Calculated properties

Compound  Space group  Method  Remark  ΔEf [eV atom⁻¹]
MgHgZn2S4  R3m  rMS-RPBEl  doubtful: it includes the strain energy of another functional's geometry  -0.69
TaIrZn₂  F-43m  HSE06  doubtful: it includes the strain energy of another functional's geometry  -0.37